With DFT (PBEsol), we obtain for the W adatom on Si-terminated W5Si3-type W5Si3(100) (ideal bulk truncation, energetically most favorable termination) (remark: not checked against measurements) an effective formation energy (against the bulk, stoichiometric crystal at 300 °C) of 0.80 eV.
With B2GP-PLYP-D3(BJ)//ωB97X-D3(BJ), we obtain for gaseous Zn(NEtMe) (name: (ethylmethylamido)zinc) (remark: not checked against measurements) a vertical ionization energy of 7.41 eV, a vertical electron affinity of 1.07 eV, an adiabatic electron affinity of 1.31 eV and an anion vertical detachment energy of 1.58 eV.
Calculations on interstitial Ta (Ta_i) in 4H-SiC (total spin moment of 0 μB in the +3 charge state and 1 μB in the +2 charge state) with r2SCAN meta-GGA yield a mass-weighted displacement ΔQ between the charge states (+3/+2) of 1.85 amu^½ Å and a largest displacement of an atom between the charge states (+3/+2) of 0.12 Å.
Calculations on the reaction AsH3(g) + H* → AsH2* + H2(g) (exchange with a surface group; the two bonds swap partners) at a surface Ge atom on hydrogen-covered germanium (110) surface (cell cross-section 1.36 nm² parallel to the surface) with RPBE//r²SCAN+rVV10 (remark: not checked against measurements) yield an activation barrier (from the adsorbed state) of 1.87 eV, a transition-state energy (relative to the separated reactants) of 1.95 eV, a reverse barrier (from the adsorbed products) of 2.11 eV and an overall barrier (largest rise from any state to a later one, desorption included) of 1.95 eV.
With r²SCAN on HSE06 geometries, we obtain for an O-site vacancy complexed with a N-for-O substitution (VO–NO) in rutile GeO2 (#136) (charge +2, spin 1/2, about C2v symmetry, nucleus: O with 3 Ge at 1.87 to 1.90 Å, 5.15 Å from the atom with the most spin, mean of 4 alike) a quadrupole coupling eQVzz/h of ¹⁷O of 7.85 MHz and a net spin on the atom (in its Voronoi cell) of 0.002 electrons.
With r²SCAN+rVV10//rev-vdW-DF2, we obtain for the reaction Ti(CH3)2Cp2(g) + 2 SiH2I2(g) → TiSi2(s) + 12/5 CpH(g) + 4/5 H2(g) + 4 HI(g) (remark: this method missed its lab check, putting depositions too far uphill) an electronic reaction energy of 4.26 eV, a reaction free energy with each gas at 1 bar (200 °C) of 1.30 eV, a reaction free energy with each gas at 1 bar (300 °C) of 0.76 eV and a reaction free energy with each gas at 1 bar (400 °C) of 0.23 eV.
Calculations on wurtzite Zn0.67Mg0.33O with Sn on 4.17% of the cation sites and compensating vacancies on 4.17% of the cation sites (stress-free, one quasi-random Zn28Mg16Sn2O48 cell) with DFT-LDA (remark: not checked against measurements) yield a lattice constant a of 3.256 Å and a lattice constant c of 4.956 Å.
With rev-vdW-DF2, we obtain for the reaction Mo(CH2CHCH2)Cp(CO)2* → Mo(CH2CHCH2)Cp(CO)* + CO* on Mo(110) precovered with 2.9 CH2CHCH2 per nm² (1.75 nm² of surface per periodic cell) (remark: this method missed its lab check on clean surfaces' barriers; the layer rearranges into a higher form than its reference, and a lower one may exist; the search may have missed a lower arrangement of the layer; only an estimate, as no saddle converged) an energy of the transition state relative to the gas-phase reactant of -1.89 eV and an energy of the transition state less that on the clean surface, both relative to the gas of 2.90 eV.
Calculations on an ordered monolayer of the aminosilane C10H17NSi (O-H* + R-SiMe2(NMe2) → O-SiMe2R* + HNMe2, R = phenyl) on α-quartz SiO2(0001) with a surface concentration of geminal silanols of 9.7 × 10¹⁴ cm⁻² (1.95 molecules/nm², 2 per cell) with BEEF-vdW on rev-vdW-DF2 geometries (remark: not checked against measurements) yield a reaction energy per molecule (from the uncoated surface and the gas, negative if favourable) of -0.81 eV.
With ωB97M-V//ωB97X-D3(BJ), we obtain for the gas-phase dissociative ionization e⁻ + ScCp3 → ScCp2⁺ + Cp + 2 e⁻ (remark: not checked against measurements) a thermochemical threshold energy at 0 K of 8.18 eV.
With r²SCAN + T-matrix and Boltzmann transport, we obtain for interstitial H (H_i) in cubic BN (q = -1, n_def = 1 × 10²⁰ cm⁻³, no scattering by free carriers) (remark: this method missed its lab check on dopants that give free carriers; the defect's scattering is probably a little low) a reduction of the lattice thermal conductivity at 300 K of 48 % and an added thermal resistivity at 300 K of 1.1 m K/kW.
Calculations on F interstitial at the Σ3 (111)[1-10] symmetric tilt grain boundary in CsCl-type IrAl (solute concentration at the boundary of 1 atom/0.62 nm²) with r2SCAN meta-GGA (remark: not checked against measurements; the fracture surfaces are metastable) yield a Rice-Wang change in the work of separation per solute atom (negative if embrittling) (solute at its most stable site on either fracture surface) of -2.95 eV, a change in the work of separation per area (solute at its most stable site on either fracture surface) of -0.76 J/m² and a free-surface segregation energy from an interstitial site in bulk IrAl (negative if bound) (solute at its most stable site on either fracture surface) of -6.01 eV.
With ωB97M-V//ωB97X-D3(BJ), we obtain for the gas-phase dissociative ionization e⁻ + Si(OH)(OtBu)2 → Si(OH)(OtBu)⁺ + OtBu + 2 e⁻ (remark: not checked against measurements) a thermochemical threshold energy at 0 K of 11.22 eV.
Calculations on a substitutional Cr impurity (CrSi) in diamond cubic Si (#227) (charge -1, spin 3/2, about C3v symmetry, nucleus: Si with 4 Si at 2.36 Å, 5.95 Å from the atom with the most spin, mean of 6 alike) with HSE06 hybrid DFT (remark: the isotropic part lacks core polarization) yield a principal ²⁹Si hyperfine value (smallest in size) of 3.38 MHz, a principal ²⁹Si hyperfine value (middle in size) of 3.50 MHz and a principal ²⁹Si hyperfine value (largest in size) of 5.18 MHz.
Calculations on Ca-doped anatase TiO2 with 1 Ca substituting for Ti and 1 oxygen vacancy per 16 formula units (lowest arrangement found, stress-free, space group Pm, the ideal anatase cell's axes a ≤ b, single domain at 0 K and fixed strain) with DFT-LDA (remark: the same calculation in r2SCAN+rVV10 missed its lab check; functionals give different space groups; the cell is polar, so this may be a frozen ferroelectric's response) yield a mean static permittivity of 65.9, a static permittivity along a of 44.8, a static permittivity along b of 129 and a static permittivity along c of 23.8.
With r²SCAN with semicore states, we obtain for a Zn atom (bonded to 4 O at 1.92 to 2.10 Å) in amorphous oxide with a metal composition of In:Ga:Zn = 5:1:3 (quenched, defect-free, sample ID 3) (remark: such values missed their lab check; a learned potential made the glass) a quadrupole coupling C_Q of ⁶⁷Zn of -23.9 MHz.
With scalar-relativistic ωB97M-V, we obtain for the isolated neutral Zr–Ru diatomic system (lowest-energy state found, classical scattering from the repulsive branch, as a function of c.m. collision energy) (remark: not checked against measurements) a momentum-transfer cross section (at 100 eV) of 4.35 Å², a momentum-transfer cross section (at 300 eV) of 2.96 Å², a momentum-transfer cross section (at 1000 eV) of 1.74 Å² and a momentum-transfer cross section (at 3000 eV) of 0.916 Å².
Calculations on a Ga atom (bonded to 4 O; 3.95 Å from the defect) at an O vacancy holding one H (charge +1; as H on metal; the missing O was bonded to 1 Ga and 3 Zn; nearest metals Ga at 1.9 Å, Zn at 2.1 Å, Zn at 2.7 Å, Zn at 3.3 Å and Zn at 3.4 Å) in amorphous InGaZnO4 of low density (5.53 g/cm³) with LAK on r²SCAN geometries (remark: such values missed their lab check; a learned potential made the glass) yield a quadrupole coupling C_Q of ⁷¹Ga of 23.6 MHz.
Calculations on the band of the antisymmetric N-H stretch of weakly hydrogen-bonded NH2 bonded to Si (2 modes per cell) at the reacting site after the step N-H* + Hf(MeCp)2Me(OMe) → N-Hf(MeCp)2(OMe)* + CH4 on β-Si3N4(0001) functionalized with NH2 at 6.0/nm² and NH at 6.0/nm² (cell covering 1.5 square nanometres) with r²SCAN+rVV10 (remark: such values missed their lab check in r2SCAN+rVV10; the product may have lower forms) yield a harmonic wavenumber (intensity-weighted mean) of 3594 cm-1 and a harmonic wavenumber with D in place of H of 2649 cm-1.
With r2SCAN meta-GGA, we obtain for an In atom (bonded to 6 O at 2.11 to 2.30 Å) in In2O3 with an amorphous structure (quenched, defect-free, sample ID 3) (remark: such values missed their lab check, which had only other elements; a learned potential made the glass; the sign means little, as η is near 1) a quadrupole coupling C_Q of ¹¹⁵In of -163 MHz and a field-gradient asymmetry η of 0.94.
With ωB97M-V//r²SCAN+rVV10, we obtain for acetic acid adsorbed on hydroxylated monoclinic ZrO2(-111) with 4.5 bridging OH nm⁻² (cell footprint 1.33 nm²) (remark: not checked against measurements; includes a rearrangement of the surface) a molecular adsorption energy (negative if bound) of -1.49 eV.
With HSE06-D3(BJ)//r²SCAN+rVV10, we obtain for the reaction O-H* + Ru(tmm)(CO)3 → O-Ru(CO)3(tmm·H)* (Ru(tmm)(CO)3 = tricarbonyl(trimethylenemethane)ruthenium) at a full inhibitor layer of (dimethylamino)trimethylsilane (bound by SiMe3(NMe2) + H* → SiC3H9* + C2H7N; 2.7 per nm²) on amorphous Al2O3 with 7.2 OH per 100 Å² of surface (cell footprint 1.11 nm²) (remark: not checked against measurements; one patch of a glass that a learned potential made; the slab has a lower form) a transition-state energy (relative to the separated reactants) of 2.23 eV, an activation barrier (from the adsorbed state) of 2.93 eV, a shift of the transition-state energy by the inhibitor (inhibited less uninhibited surface, each at its best site) of 1.57 eV and a reaction energy (from the separated reactants to the adsorbed products) of 1.32 eV.
With ωB97X-D3(BJ), we obtain for gaseous IrF2(NH2)⁻ (doublet, anion of: amidodifluoroiridium) a zero-point energy of 0.787 eV, a lowest harmonic wavenumber of 53 cm-1 and a highest harmonic wavenumber of 3528 cm-1.
Calculations on the reaction O-[C5H13O2Si]* + Ru(EtCp)2 → O-Ru(EtCp)* + [C5H13O2Si]EtCp (Ru(EtCp)2 = bis(ethylcyclopentadienyl)ruthenium) at a full inhibitor layer of trimethoxy(propyl)silane (bound by Si(nPr)(OMe)3 + H* → SiC5H13O2* + CH4O; 1.6 per nm²), less one molecule per cell, on amorphous Ta2O5 with 4.7 OH per 100 Å² of surface (cell footprint 1.27 nm²) with r²SCAN+rVV10 (remark: not checked against measurements; from a constrained structure, not a true saddle; one patch of a glass that a learned potential made; the slab has a lower form) yield a transition-state energy (relative to the separated reactants) of 4.27 eV and an activation barrier (from the adsorbed state) of 5.44 eV.